Computed values

Formula & Case & Method & Remark & Open-circuit LA velocity along c, vL^D [km/s] \\
\hline
Yb-doped wurtzite GaN with Yb on 4.17% of cation sites & stress-free, one quasi-random Ga46Yb2N48 cell & DFT-HSE06 & not checked against measurements & 7.74 \\
wurtzite AlN with La on 8.33% of the cation sites, with the dopants filling whole columns along c & stress-free, Al44La4N48 cell & DFT-HSE06 & - & 10.30 \\
Gd-doped wurtzite GaN with Gd on 33.3% of cation sites & (0001) film at +1% biaxial strain, one quasi-random Ga32Gd16N48 cell & DFT-PBEsol & not checked against measurements & 5.70 \\
wurtzite-phase Zn0.67Mg0.33O in which selenium occupies 8.33% of the anion positions & stress-free, one quasi-random Zn32Mg16O44Se4 cell & DFT (LDA) & not checked against measurements & 6.61 \\
wurtzite AlN with Ca on 8.33% of the cation sites and Ti on 8.33% of the cation sites & (0001) film at -3% biaxial strain, one quasi-random Al40Ca4Ti4N48 cell & DFT (LDA) & not checked against measurements & 10.36 \\
wurtzite AlN co-doped with Ca (8.33% of cation sites) and Si (8.33% of cation sites) & stress-free, one quasi-random Al40Ca4Si4N48 cell & DFT-HSE06 & - & 10.47 \\
B-doped wurtzite Al0.67Sc0.33N with B on 8.33% of cation sites & (0001) film at 0% biaxial strain, one quasi-random Al28Sc16B4N48 cell & r2SCAN+rVV10 & not checked against measurements & 8.19 \\
Nd-doped wurtzite GaN with Nd on 8.33% of cation sites & stress-free, one quasi-random Ga44Nd4N48 cell & DFT-r2SCAN & not checked against measurements & 7.40 \\
wurtzite AlN co-doped with In (4.17% of cation sites) and Gd (4.17% of cation sites) & stress-free, one quasi-random Al44In2Gd2N48 cell & DFT-r2SCAN & - & 9.94 \\
B4 Zn0.67Mg0.33O with 4.17 uncompensated O vacancies per 100 O sites & stress-free, one quasi-random Zn32Mg16O46 cell & DFT (LDA) & not checked against measurements & 6.50 \\
wurtzite GaN with Sb on 8.33% of the cation sites & stress-free, one quasi-random Ga44Sb4N48 cell & DFT (LDA) & not checked against measurements & 7.48 \\
B-doped wurtzite AlN with B on 16.7% of cation sites & (0001) film at -2% biaxial strain, one quasi-random Al40B8N48 cell & DFT-r2SCAN & not checked against measurements; linear only in small strains & 10.49 \\